* m-HfO$_{2}$ (010) slab in vacuum (P21/c, 6 cation layers), 1 O_ads (peroxide)/26 Å² on each face: r2SCAN+rVV10 (remark: not checked against measurements) surface energy σ (mean of both faces, relative to the crystal and free O2 at 0 K) 1.7 J/m^2, ΔE vs. bulk m-phase (P21/c) and free O$_{2}$ at 0 K 464.5 meV per cation, energy to add oxygen from O$_{2}$ to the adsorbate-free film as peroxide, per added atom (negative if downhill) -0.166 eV, magnitude of the vacuum-level step across the film 0.00 eV, IE shift vs. bare film (from bulk E$_{v}$, avg. of both faces) -0.11 eV
* inward diffusion of B at the ferromagnetic Co(0001) surface, 2.1 B nm⁻², initial state: lowest-energy site ≤ 2.15 Å deep, final state: lowest-energy site 2.15–4.3 Å deep: rev-vdW-DF2 (remark: not checked against measurements; a lower route may have been missed) overall energy barrier without zero-point correction 1.88 eV, zero-point energy correction to the barrier 0 eV, preexponential factor A at 300 °C 5.6e+12 s⁻¹
* bimolecular gas-phase abstraction step CH₃ + RhCl₃ → CH₃Cl + RhCl₂: ωB97M-V//ωB97X-D3(BJ) (remark: this method missed its lab check on transition metals' reaction enthalpies; a ground state's spin is unsure) Δ$_{r}$H(298 K) -168.4 kJ mol⁻¹, reaction Gibbs energy Δ$_{r}$G at 100 °C and 1 bar -166.7 kJ mol⁻¹, reaction Gibbs energy Δ$_{r}$G at 200 °C and 1 bar -165.8 kJ mol⁻¹, reaction Gibbs energy Δ$_{r}$G at 300 °C and 1 bar -164.6 kJ mol⁻¹, reaction Gibbs energy Δ$_{r}$G at 400 °C and 1 bar -163.2 kJ mol⁻¹
* S⁺ fragment ion production via e⁻ + SnS$_{2}$ → SnS + S⁺ + 2e⁻ in the gas phase: B2GP-PLYP-D3(BJ)//ωB97X-D3(BJ) (remark: not checked against measurements) thermochemical threshold at 0 K 12.56 eV
* amorphous InGaZnO4 of low density (5.53 g/cm³), O atom (bonded to 2 In and 2 Ga; 2.83 Å from the defect) at an O vacancy holding two H (charge +2; as one H on metal and a hydroxyl; the missing O was bonded to 3 In and 1 Ga; nearest metals Ga at 1.9 Å, In at 2.3 Å, In at 2.4 Å, In at 2.6 Å and In at 3.5 Å): HSE06 on r2SCAN geometries (remark: such values missed their lab check; a learned potential made the glass; includes a lasting rearrangement of the glass) ¹⁷O quadrupolar coupling constant C_Q 3.96 MHz
* anatase titania (I4$_{1}$/amd), F$_{i}$, under the most favourable growth conditions for the dopant, Δμ_F = -2.7 eV relative to the elemental phase: r2SCAN with HSE06 band edges (remark: a lower state may be missing; the guest may have taken a host atom's site; not checked against measurements) energy of formation for net charge +2 with the electron chemical potential at the VBM -0.59 eV, energy of formation for net charge +1 with the electron chemical potential at the VBM 0.14 eV, ΔH$_{f}$ (E$_{F}$ = E$_{VBM}$ + E$_{g}$/2) 1.95 eV
* gas-phase dissociative electron attachment e⁻ + GaMe2(OEt) → GaMe(OEt) + CH3⁻: B2GP-PLYP-D3(BJ)//ωB97X-D3(BJ) (remark: not checked against measurements) thermochemical threshold at 0 K 3.19 eV
* pair of neutral Tc and Au atoms in vacuum, classical trajectories on the repulsive branch of the lowest potential curve found, at the stated c.m. energy: scalar-relativistic Hartree-Fock (remark: not checked against measurements) cross section for momentum transfer at an energy of 100 eV 5.32 Å², cross section for momentum transfer at an energy of 300 eV 3.44 Å², cross section for momentum transfer at an energy of 1000 eV 2.03 Å², cross section for momentum transfer at an energy of 3000 eV 1.15 Å²
* C$_{2}$H$_{4}$(ads) → 2 CH$_{2}$(ads) on Rh(111): harmonic transition-state theory on rev-vdW-DF2 (remark: this method missed its lab check on barriers) log10 k$_{f}$(200 °C) in s⁻¹ 0.4, log10 k$_{f}$(300 °C) in s⁻¹ 2.6, log10 k$_{f}$(400 °C) in s⁻¹ 4.1, log10 of the backward rate constant in site⁻¹ s⁻¹ at 300 °C and unit coverages 3.4, reactive sticking coefficient at 300 °C (log10) -2.9
* NiZrP$_{2}$ (P4/nmm): r2SCAN + Boltzmann transport with electron-phonon scattering (remark: this method missed its lab check on Hall coefficients for a constant mean free path; so anisotropic that a polycrystal's value can lie far from the mean) weak-field ordinary Hall coefficient at 295 K with the magnetic field along the a axis 0.218 ×10⁻¹⁰ m³/C, low-field ordinary Hall coefficient R$_{H}$ at 295 K for B ∥ c -3.08 ×10⁻¹⁰ m³/C, ordinary ⟨R$_{H}$⟩ (295 K, B → 0, orientation average) -0.882 ×10⁻¹⁰ m³/C, lattice-scattering-limited Hall mobility at 295 K based on averages over directions 3.4 cm2/V·s
* Ir(CH2CHCH2)3 adsorbed on Al/Ir-terminated IrAl(110) precovered with 2.8 CH2CHCH2 per nm², 1.79 nm² cell: rev-vdW-DF2 longest Ir-C bond length in the adsorbate 2.24 angstrom, d$_{max}$(C-C) within the adsorbate 1.43 angstrom
* Al$_{3}$Ru$_{2}$ (I4/mmm): r2SCAN (remark: not checked against measurements) fraction of the Fermi surface area on open sheets 100 %
* Li-Si co-doped wurtzite AlN with 8.33% Li and 16.7% Si on the cation sites, no applied stress, one SQS realization with cell contents Al$_{36}$Si$_{8}$Li$_{4}$N$_{48}$, uniformly poled (one domain): LDA (remark: the same calculation in r2SCAN+rVV10 missed its lab check) 33 component of the piezoelectric strain tensor d 5.7 pm/V, 31 component of the piezoelectric strain tensor d -2.3 pm/V, 15 component of the piezoelectric strain tensor d -3.1 pm/V, effective thin-film piezoelectric constant d33,f, clamped in plane, along c 4.32 pm/V
* Σ13 (111) twist grain boundary in fcc Cu: r2SCAN minimum Cu-Cu internuclear distance 2.34 angstrom
* gas-phase dissociation AlMe(NMe3) → Al(NMe3) + CH3: CCSD(T)//ωB97X-D3(BJ) (remark: not checked against measurements) ΔE$_{diss}$(0 K) 2.97 eV
* Ir(111) slab with a p(2×2) array of O adatoms in threefold fcc positions (¼ monolayer), F atom (bonded to Ir of the surface; one of 2 alike) of reacted XeF2 (split into Xe (on Ir) and 2 × F (on Ir)), coverage 0.98 × 10¹⁴ cm⁻²: r2SCAN ΔSCF on r2SCAN+rVV10 geometries (remark: not checked against measurements; other products may be lower) F 1s binding energy shift relative to F bonded to Xe in gas-phase XeF$_{2}$ (work function of the adsorbate-free surface added) -3.83 eV, F 1s BE shift, initial-state part (adsorbate-free surface WF added, reference: F bonded to Xe in gas-phase XeF$_{2}$) -0.71 eV, final-state relaxation contribution to the F 1s chemical shift from fluorine bonded to xenon in the free XeF$_{2}$ molecule, vacuum-referenced by adding the adsorbate-free surface's work function -3.12 eV
* Ru(0001) B step with a triangular microfacet, Cu at every third edge position and a single Ru adatom at it: r2SCAN+rVV10 (remark: the program warned about an electronic state; functionals disagree on its spin; the slab's magnetism may be an artefact; the added element's arrangement is assumed) energy change on moving from the terrace to the foot of the step -0.624 eV
* amorphous In-Ga-Zn oxide (In:Ga:Zn = 2:1:1), O atom (bonded to 1 In and 2 Ga at 1.86 to 2.08 Å), defect-free, quenched sample 5: r2SCAN (remark: such values missed their lab check; a learned potential made the glass) ¹⁷O quadrupolar coupling constant C_Q 4.81 MHz, asymmetry parameter η of the electric field gradient tensor 0.22
* Si (elemental silicon) (Fd-3m), [111] tensile test at a constant confining pressure of 4 GPa, other stresses relaxed, stress and strain measured from the hydrostatically compressed state: RPBE true tensile stress σ at ε = 15% 21.3 GPa, true tensile stress σ at ε = 17.5% 22.5 GPa, true tensile stress σ at ε = 20% 22.8 GPa, true tensile stress σ at ε = 22.5% 22.5 GPa, true tensile stress σ at ε = 25% 21.8 GPa
* Al$_{3}$Sc (scandium trialuminide) (Pm-3m), Mn$_{Sc}$: RPBE (remark: not checked against measurements) ΔE$_{f}$ relative to the most stable Mn site (Al-rich limit set by E$_{f}$ = 0 for a native defect) 0.00 eV, ΔE$_{f}$ relative to the most stable Mn site (Sc-rich limit set by E$_{f}$ = 0 for a native defect) 1.99 eV, formation energy relative to the most stable Mn site, at the midpoint of the chemical potential range 0.50 eV
* amorphous SiO$_{2}$ with 4.1×10¹⁴ OH/cm², reaction Ru(tmm)(CO)3 → Ru(tmm)(CO)2* + CO (Ru(tmm)(CO)3 = tricarbonyl(trimethylenemethane)ruthenium) at a full inhibitor layer of HCOOH (bound by HCOOH + OH* → CHO2* + H2O; 4.1 per nm²), slab cell with a surface area of 1.45 nm²: r2SCAN+rVV10 (remark: an unconfirmed saddle; one patch of a glass that a learned potential made; the slab has a lower form) net Bader charge of the reacting O atom at the TS -1.67 e, net Bader charge of the reacting Ru atom at the TS 0.84 e, net Bader charge of the reacting C atom at the TS 1.15 e
* Sn–O bond cleavage in Sn(OH)$_{3}$-OSn(OH)$_{3}$ (a cluster model of SnO$_{2}$) by aqueous NH$_{2}$OH attacking through its O atom, pathway with the entering group first bound to the metal, at 1 M etchant with 3 more explicit waters: PBE0-D3(BJ)/SMD//B3LYP-D4 (remark: this method missed its lab check; no saddle was found, so a constrained structure stands in for it; includes the metal's uptake of water; the metal may hold too few waters; forms with a further bridge, which can be much lower, were left out) G$_{rel}$ of the 4th TS (Sn–O bond-breaking step, 25 °C, separated reactants as reference) -39.8 kJ mol⁻¹
* Ge(100)-(2×1), with one OH and one H on each dimer, and every OH on the same side of the row, band of the Ge-O stretch of OH bonded to Ge (2 modes per cell) at the reacting site after the step O-H* + SiMe3(NMe2) → O-SiMe3* + HNMe2, 1.3 nm² cell: PBEsol (remark: not checked against measurements; the product may have lower forms) IR intensity per cell with the field normal to the surface 30 km/mol
* C54 TiSi2 (Fddd), Re on Ti's site: r2SCAN (remark: not checked against measurements) lowest eigenvalue of the elastic dipole tensor (positive for lattice expansion) -5.9 eV, median of the three elastic dipole tensor eigenvalues (positive when the crystal tends to expand) -5.7 eV, largest principal value of the elastic dipole tensor (positive for lattice expansion) -4.5 eV
* HfF$_{4}$(100), ligand transfer F* + BCl3 → Cl* + BFCl2, which hands Cl to a top Hf atom (originally bonded to 6 F), A = 1.52 nm² per surface cell: r2SCAN+rVV10 (remark: not checked against measurements) adsorption energy E$_{ads}$ prior to reaction, with negative values for exothermic adsorption -0.60 eV, overall reaction energy, separated reactants to separated products -0.37 eV, E(adsorbed products) − E(separated reactants) -0.65 eV, energy change on desorption of the gaseous product 0.28 eV
* gas-phase formation of Al(HCOO)Cl₂ and HCl from AlCl₃ and HCOOH by protonolysis: r2SCAN-D4//ωB97X-D3(BJ) Δ$_{r}$H(298 K) -55.6 kJ mol⁻¹
* cubic indium sesquioxide, V$_{In}$, at the In site with 6 O neighbors (average distance 2.19 Å), spin moment 0 μB in the -1 charge state and 1 μB in the -2 charge state, with the -1 charge state in a metastable structure: HISS (remark: one charge is never the lowest (negative U); a lower electronic state was found; one vibration describes it poorly; such values missed their lab check) Huang–Rhys factor S for relaxation in charge state -1 from the geometry of charge state -2 35, effective vibrational quantum ħΩ at charge -1 along the generalized coordinate Q between charge states -1 and -2 106 meV, effective vibrational quantum ħΩ at charge -2 along the generalized coordinate Q between charge states -1 and -2 40 meV
* Ir$_{4}$LaB$_{4}$ (P4$_{2}$/n), cell and coordinates from the r²SCAN meta-GGA: r2SCAN + Boltzmann transport with a constant mean free path (remark: this method missed its lab check; so anisotropic that a polycrystal's value can lie far from the mean) weak-field ordinary Hall coefficient at 295 K with the magnetic field along the a axis 4.17 ×10⁻¹⁰ m³/C, low-field ordinary Hall coefficient R$_{H}$ at 295 K for B ∥ c -35.0 ×10⁻¹⁰ m³/C, ordinary ⟨R$_{H}$⟩ (295 K, B → 0, orientation average) -8.88 ×10⁻¹⁰ m³/C
* the gas-phase reaction AsCl2(SH) → AsCl2 + SH: a collision-limit estimate on CCSD(T)//PBE0-D3(BJ) (remark: not checked against measurements) maximum possible log10 k∞ at 200 °C, k∞ in s⁻¹ -9.0, maximum possible log10 k∞ at 300 °C, k∞ in s⁻¹ -4.5, maximum possible log10 k∞ at 400 °C, k∞ in s⁻¹ -1.3
* a-InZnO (In:Zn = 1:5), O atom (bonded to 1 In and 3 Zn; 3.00 Å from the defect) at an O vacancy holding one H (charge +1; as H on metal; the missing O was bonded to 3 In; nearest metals In at 2.1 Å, In at 2.2 Å, In at 2.9 Å, In at 3.5 Å and Zn at 3.6 Å): r2SCAN (remark: not checked against measurements; a learned potential made the glass; without the cell's charged background, about 0.2 eV higher per unit of positive charge; with the core hole its sign may differ) initial-state O 1s binding energy relative to the average for oxygen in the defect-free film 0.24 eV, O 1s binding energy shift in the initial-state approximation, relative to the same atom without the defect -0.21 eV
* cleavage of the Si-O bond in the hydrogen silsesquioxane model cluster SiH(OH)$_{2}$-OSiH$_{3}$ by aqueous H$_{3}$PO$_{4}$, microsolvated by 3 additional waters, etchant at 1 mol L⁻¹, second alternative to the lowest-energy path found, associative mechanism: r2SCAN-D4/SMD//B3LYP-D4 (remark: this method missed its lab check) Gibbs free energy barrier at 25 °C (largest rise from the reactants or any preceding minimum) 59.7 kJ mol⁻¹
* H-covered Si(001)-2×1, with one Ge atom just under the site, reaction H(g) + H* → H2(g) (abstraction by a radical) at a surface Si atom, 2.36 nm² cell: ωB97M-V//r2SCAN+rVV10 (remark: not checked against measurements) reaction energy ΔE, separated reactants → separated products -0.98 eV, reaction energy excluding product desorption (separated reactants to adsorbed products) -1.01 eV, ΔE$_{des}$ of the gaseous product 0.03 eV